Computed values

orthorhombic AgCu3 (Pmmm) / hybrid DFT (HSE06) / density of states within about 0.2 eV of the Fermi energy 0.217 states/eV per atom
tetragonal Cu4Sn (I4/m), +1.6% (001) biaxial strain, out-of-plane dimension fixed / DFT (r2SCAN) / density of states within about 0.2 eV of the Fermi energy 0.248 states/eV per atom / strain energy 5.641 meV atom⁻¹ / mean in-plane stress σ_∥ (positive = tensile) 3.947 GPa
TaMo3 (Cmcm) / DFT (PBEsol) / density of states within about 0.2 eV of the Fermi energy 0.492 states/eV per atom
trigonal Fe2Sb2Sr (P-3m1), in the SrMn2Sb2 lattice / DFT (LDA) / density of states within about 0.2 eV of the Fermi energy 1.156 states/eV per atom / spin polarisation near the Fermi level -46.15 % / largest on-site spin moment 2.058 μB
tetragonal Ir2PtTi3 (P4/mmm), +1.2% (001) biaxial strain / mBEEF / density of states within about 0.2 eV of the Fermi energy 0.936 states/eV per atom / mean in-plane stress σ_∥ (positive = tensile) 4.468 GPa
Sr2Cd2SiGe (P4mm), on the lattice of Sr2Mg2SiGe / WC / density of states within about 0.2 eV of the Fermi energy 0.213 states/eV per atom
trigonal AsB3N2 (P3m1), in the B3N2P lattice / hybrid DFT (HSE06) / density of states within about 0.2 eV of the Fermi energy 0.056 states/eV per atom
tetragonal SnTaTi2 (P4/mmm) / DFT (PBEsol) / density of states within about 0.2 eV of the Fermi energy 0.711 states/eV per atom / average Fermi velocity 3.559 10⁵ m/s / arithmetic mean of the Voigt and Reuss shear moduli 64.92 GPa / polycrystalline Young's modulus (Hill) 168.5 GPa / c11 192.9 GPa / c12 129.4 GPa
hexagonal AgAlY (P63/mmc), in the MgYAl lattice / HSEsol+SOC / density of states within about 0.2 eV of the Fermi energy 0.578 states/eV per atom
L12 Rh3Ti / rMS-RPBEl / density of states within about 0.2 eV of the Fermi energy 0.846 states/eV per atom / average Fermi velocity 4.195 10⁵ m/s
AgGa (R-3m) / LDA (VWN) / density of states within about 0.2 eV of the Fermi energy 0.343 states/eV per atom / average Fermi velocity 10.80 10⁵ m/s / polarization-averaged intraband plasma energy 9.243 eV / ω_p (basal plane) 9.816 eV / free-carrier plasma energy in the c direction 7.977 eV / orientation-averaged ρλ product 7.335 10⁻¹⁶ Ω m²
Ti2HfC3 (Immm) / DFT (LDA) / density of states within about 0.2 eV of the Fermi energy 0.150 states/eV per atom